With r2SCAN+rVV10, we obtain for SrCu2S2 in P-3m1 a calculated band-gap energy of 1.37 eV.

With HSE, we obtain for MgMn2MoO6 in No. 146 a calculated minimum vertical gap between the valence and conduction bands of 1.79 eV.

Calculations on Mn3PtN in P4/mmm with r²SCAN yield a net magnetic moment μ of 0.95 μB per atom.

With r2SCAN+D4, we obtain for CH3PCl3 in P1 a volumetric mass density of 1.54 g/cc and an energy above the convex hull of competing phases of 27 meV per atom.

With HSE, we obtain for Tl2MgHgF6 in No. 225 a calculated band-gap energy of 4.62 eV.

With PET-MAD, harmonic (on a structure that the potential relaxed and DFT didn't), we obtain for SiAs2 (silicon diarsenide) in No. 111 a MLIP-predicted lowest ω_opt(Γ) (< 0 if imaginary) of 47 cm⁻¹, a highest Γ-point phonon frequency without LO-TO splitting (machine-learning potential) of 417 cm⁻¹, a lowest phonon frequency at cell-doubling wavevectors from a machine-learning potential (negative if imaginary) of 23 cm⁻¹, a MLIP minimum phonon frequency ω_min (negative if imaginary, otherwise 0) of 0 cm⁻¹, a maximum phonon frequency (machine-learning potential) of 417 cm⁻¹ and a mean phonon frequency ⟨ω⟩ (MLIP) of 204 cm⁻¹.

With a learned potential, on a structure that the potential relaxed and DFT didn't, we obtain for ScMn2Ge in No. 225 a MLIP-relaxed volume (no DFT relaxation) of 14.15 Å^3/atom, an E_f (MLIP energy and geometry, not DFT-relaxed) of -0.126 eV atom⁻¹ and a ML-potential decomposition energy (negative if stable, structure relaxed by the potential and not by DFT) of 340 meV per atom.

With r2SCAN+U, we obtain for La2MnPdO6 in No. 14 a site magnetic moment (max.) of 3.02 Bohr magnetons, a net magnetization of 0.46 T and an energetic preference for ferromagnetism over the lowest-lying alternative ordering of 10 meV per magnetic atom.

Calculations on Li2BaCl4 in I-42m with r2SCAN+rVV10 yield a volume per atom of 24.4 Å^3/atom.

Calculations on AgTeO3 in No. 11 with r2SCAN+rVV10 yield a formation energy from the elements of -0.85 eV atom⁻¹.

Calculations on Rb6(O2)Br4 in C2/c with r2SCAN+rVV10 yield a net magnetic moment μ of 0.00 μB per atom.

With GGA-PBE, we obtain for TbPd2CuIn2 in No. 164 (remark: 4f moments left out) a net magnetic moment μ of 0.00 μB per atom.